{"formula": "zirconium manganese arsenide ZrMnAs2", "sg": "P-3m1", "xc": "r2SCAN meta-GGA", "bulk modulus [GPa]": 76}
{"formula": "intermetallic Mn2Fe2Co", "sg": "R3m", "xc": "r2SCAN meta-GGA", "bulk modulus [GPa]": 130}
{"formula": "Ti3Mo2Mn4Al3C6", "sg": "Cmcm", "xc": "r2SCAN meta-GGA", "bulk modulus [GPa]": 159}
{"formula": "copper magnesium oxide Cu5MgO8", "sg": "I-4m2", "xc": "r2SCAN+U", "bulk modulus [GPa]": 175}
{"formula": "SiB2O5", "sg": "Cmc2_1", "xc": "r2SCAN meta-GGA", "bulk modulus [GPa]": 149}
{"formula": "Ca2SnS4", "sg": "I-42d", "xc": "r2SCAN+rVV10", "bulk modulus [GPa]": 39}
{"formula": "LiAgFe2S4", "sg": "Pc", "xc": "r2SCAN meta-GGA", "bulk modulus [GPa]": 52}
{"formula": "nickel molybdenum oxide Ni6MoO9", "sg": "R-3", "xc": "r2SCAN+U", "bulk modulus [GPa]": 160}
{"formula": "sodium nickel chloride Na2Ni3Cl8", "sg": "R-3m", "xc": "r2SCAN+U", "bulk modulus [GPa]": 33}
{"formula": "low-temperature phase MnBi", "sg": "P6_3/mmc", "xc": "r2SCAN meta-GGA", "bulk modulus [GPa]": 49}
{"formula": "SrMn2GaGe", "sg": "I4mm", "xc": "r2SCAN meta-GGA", "bulk modulus [GPa]": 59}
{"formula": "barium antimonide Ba3Sb2", "sg": "Pnma", "xc": "r2SCAN+rVV10", "bulk modulus [GPa]": 28}
{"formula": "Ru2P", "sg": "Fm-3m", "xc": "r2SCAN meta-GGA", "bulk modulus [GPa]": 265}
{"formula": "niobium vanadium oxide NbV3O8", "sg": "C2", "xc": "r2SCAN+U", "bulk modulus [GPa]": 202}
{"formula": "Mg3NiU2Ru3SbO20", "sg": "Cmm2", "xc": "r2SCAN meta-GGA", "bulk modulus [GPa]": 176}
{"formula": "cerium manganese iron boride CeMnFeB6", "sg": "Imm2", "xc": "r2SCAN meta-GGA", "bulk modulus [GPa]": 206}
{"formula": "manganese aluminum silicide MnAlSi", "sg": "I4mm", "xc": "r2SCAN meta-GGA", "bulk modulus [GPa]": 188}
{"formula": "radium telluride RaTe3", "sg": "P-42_1m", "xc": "r2SCAN+rVV10", "bulk modulus [GPa]": 27}
{"formula": "ordered HfNbMn3Ga0.5Al0.5", "sg": "P3m1", "xc": "r2SCAN meta-GGA", "bulk modulus [GPa]": 97}
{"formula": "barium zirconium selenide BaZrSe3", "sg": "Pnma", "xc": "r2SCAN+rVV10", "bulk modulus [GPa]": 50}
{"formula": "half-Heusler MnNiSb", "xc": "r2SCAN meta-GGA", "bulk modulus [GPa]": 111}
{"formula": "GeS2", "sg": "Cc", "xc": "r2SCAN+rVV10", "bulk modulus [GPa]": 17, "experiment": "GeS2 (amorphous): bulk modulus 13.5 GPa"}
{"formula": "intermetallic ScFe3Co2", "sg": "P6/mmm", "xc": "r2SCAN meta-GGA", "bulk modulus [GPa]": 146}
{"formula": "barium molybdenum technetium oxide Ba7Mo4Tc4O24", "sg": "P-43m", "xc": "r2SCAN meta-GGA", "bulk modulus [GPa]": 188}
{"formula": "NaYbSiO4", "sg": "Pnma", "xc": "r2SCAN meta-GGA", "bulk modulus [GPa]": 108}
{"formula": "zirconium iron silicide ZrFeSi", "sg": "Pnma", "xc": "r2SCAN meta-GGA", "bulk modulus [GPa]": 152}
{"formula": "Sr3LaMo3O12", "sg": "P-1", "xc": "r2SCAN+U", "bulk modulus [GPa]": 124}
{"formula": "ScInS2", "sg": "P63/mmc", "xc": "r2SCAN meta-GGA", "bulk modulus [GPa]": 52}
{"formula": "thulium chromium oxide Tm2Cr2O7", "sg": "P2_1", "xc": "r2SCAN+U", "bulk modulus [GPa]": 155}
{"formula": "high-pressure rhombohedral KClO3", "xc": "r2SCAN meta-GGA", "bulk modulus [GPa]": 19}
{"formula": "cobalt nickel boride Co2NiB2", "sg": "Cmmm", "xc": "r2SCAN meta-GGA", "bulk modulus [GPa]": 253}
{"formula": "titanium manganese carbide Ti3MnC2", "sg": "P6_3/mmc", "xc": "r2SCAN meta-GGA", "bulk modulus [GPa]": 124}